With r2SCAN, of the electrons alone, at long wavelengths, we obtain for gallium vanadate (#161) a birefringence of 0.022 and a refractive index of 1.841.
With GGA-PBEsol, we obtain for Ti$_{9}$Si$_{7}$ (#121) a shear modulus of 77 GPa and a Young's modulus of 197 GPa.
With HSEsol, we obtain for CsLuHgTe3 (Cmcm) a calculated least direct gap of 1.61 eV, a calculated band gap with spin-orbit coupling of 1.34 eV, a density of 6.91 g/cm³ and an energy above competing phases of -12 meV/atom.
Calculations on the (111) face of antifluorite lithium telluride with r2SCAN+rVV10 yield a surface energy of 0.34 J/m2.
As measured, Ti2SnC (P63/mmc) has a density of 6.36 g/cm³. With GGA-PBEsol, we obtain for titanium tin carbide MAX phase a density of 6.46 g/cm³, an energy above competing phases of -51 meV/atom and a states at Fermi level of 0.45 per eV per atom.
With HSE, we obtain for In$_{2}$Te$_{4}$S (#2) a calculated band gap of 1.24 eV.
With GGA-PBEsol, we obtain for SrPt$_{2}$Al (#166) a formation energy of -0.85 eV/atom.
With r²SCAN, we obtain for AlBO3 (C2/c) an electronic permittivity by r2SCAN of 3.08.